Within PBE0-D3(BJ)//ωB97X-D3(BJ), the gas-phase ion-pair formation e⁻ + BCl2(OSiMe3) → BCl(OSiMe3)⁺ + Cl⁻ + e⁻ (remark: not checked against measurements) is found to have a thermochemical threshold E_th(0 K) of 7.53 eV. A surface Si atom (bonded to 3 Si, and to O of the adsorbate; level with the adsorbate-free surface's top heavy atom) beside reacted trifluoroacetylacetone (enol) (turned into C5H6F3O2 (with H from the slab, on Si)) on H-covered Si(100)-p(2×1) with all dimers doubly occupied (one H per dimer Si) (0.85 nm⁻² coverage) was studied in HSE06 ΔSCF on r²SCAN+rVV10 geometries (remark: its lab check passed, but had no case like this; other products may be lower), where its Si 2p3/2 XPS peak position on a binding-energy scale zeroed at the adsorbate-free surface's vacuum level and calibrated with one measured line equals 104.91 eV and its E_B(Si 2p3/2) − E_B(substrate Si 2p3/2) equals 1.00 eV. A Ga atom (bonded to 4 O; 3.07 Å from the defect) at an O vacancy holding one H (charge -1; as H on metal; the missing O was bonded to 1 In and 2 Ga; nearest metals Ga at 1.6 Å, Ga at 2.2 Å, In at 2.5 Å, Ga at 2.7 Å and Ga at 3.5 Å) in amorphous multicomponent oxide with In, Ga and Zn cations in a mole ratio of 2:3:1 was studied in DFT (r2SCAN) (remark: not checked against measurements; a learned potential made the glass; it may ionize in a larger cell; metals trap two of the electrons, and in HSE06 such forms are almost never as stable as charge +1; without the cell's charged background, about 0.2 eV higher per unit of positive charge; with the core hole its sign may differ), where its Ga 1s XPS binding energy shift (initial-state approximation) referenced to the mean of all Ga sites in the defect-free film equals 0.11 eV and its Ga 1s binding energy shift without final-state effects, relative to the same atom in the absence of the defect equals -0.18 eV. Within HSE06 on r²SCAN+rVV10 geometries, the 180° domain wall on the (31-40) plane in wurtzite CuBr (IDB* structure, kink-kink separation 3.5 cells, kink-mediated wall motion using the existing kinks) (remark: not checked against measurements; small changes of the gap are unreliable) is found to have a calculated electronic band gap (of a single domain, on the supercell's k-mesh) of 2.19 eV, a calculated electronic band gap (with the walls, on the supercell's k-mesh) of 1.90 eV, a valence band maximum relative to that of a single domain of 0.02 eV and a conduction band offset relative to a single domain of -0.28 eV. Within ωB97M-V//ωB97X-D3(BJ), the gas-phase dissociation TaCl4(OtBu)⁺ → TaCl4 + OtBu⁺ (rearranged) (remark: not checked against measurements) is found to have a 0 K dissociation energy of 0.46 eV. Within rev-vdW-DF2, surface-bound CN on the (111) facet of iridium (slab area 1.03 × 10⁻¹⁴ cm² per cell) is found to have an electron work function at a surface coverage of 15.5 nm⁻² of 9.54 eV and a q_Bader per adsorbate (average, 15.5 nm⁻²) of -0.17 e. C on O's site next to Nb on Zr's site in monoclinic ZrO2 (space group P21/c) (charge -1, at a 4-fold site of O, C1 symmetry, local vibrational mode: the only one, mainly a stretch of Nb-C) was studied in DFT (r2SCAN) (remark: its lab check passed, but had no case like this), where its harmonic wavenumber equals 888 1/cm and its vibrational frequency in the harmonic approximation with the defect's C labelled as ¹³C rather than ¹²C equals 860 1/cm. an overlayer of NH on the Si-terminated hexagonal MoSi2(10-11) surface (slab area 1.07 × 10⁻¹⁴ cm² per cell) was studied in rev-vdW-DF2 (remark: the surface itself rearranges; lies above a mixture of thinner and denser layers in rev-vdW-DF2; may be far too high, as forms that rebuild the surface were set aside), where its electron work function at a surface coverage of 16.9 nm⁻² equals 2.59 eV and its q_Bader per adsorbate (average, 16.9 nm⁻²) equals -1.45 e. Within hybrid DFT (HSE06), alpha-Ta2C (space group P-3m1) (r2SCAN structure) is found to have a ρ₀λ product along a (constant mean free path approximation) of 23.0 ×10⁻¹⁶ Ω m², a ρλ along the c axis at constant λ of 19.0 ×10⁻¹⁶ Ω m² and a resistivity scaling figure of merit ρλ (constant-λ approximation, from orientation-averaged σ) of 21.5 ×10⁻¹⁶ Ω m². Within HSE06 band edges on the r²SCAN+rVV10 line-up, a shorted capacitor of polar (Pca21) ZrO2 (111) between Pt(111) electrodes (6 cation planes thick, fcc Pt strained to fit the film, abrupt single-domain model, polarization counted from cubic fluorite) (remark: this method missed its lab check) is found to have an electron SBH at the interface on the tail side of the polarization vector of 2.68 eV, a Schottky barrier for electrons Φ_Bn (P toward the contact) of 2.59 eV, an E_F − E_V at the interface that the polarisation points away from of 2.84 eV and an E_F − E_V at the interface that the polarisation points towards of 2.92 eV. Within r²SCAN+rVV10, the reaction O-H* + SiMe3Cl + NMe3 → O-SiMe3* + NMe3·HCl (first ligand exchange) on α-cristobalite SiO2(101) with 4.9 single silanols per nm² (1.63 nm² cell) (remark: this method missed its lab check on barriers; a lower path may exist; the relay never takes the proton) is found to have a barrier height referenced to the adsorbed state of 1.19 eV, a saddle-point energy relative to the separated reactants of -0.28 eV and an energy barrier of the reverse surface reaction, from adsorbed products of 1.14 eV. a cyclopentadienyl (Cp) adlayer on Ru(10-15) (slab area 1.69 × 10⁻¹⁴ cm² per cell) was studied in rev-vdW-DF2, where its electron work function at a surface coverage of 4.1 nm⁻² equals 4.01 eV and its q_Bader per adsorbate (average, 4.1 nm⁻²) equals -0.43 e.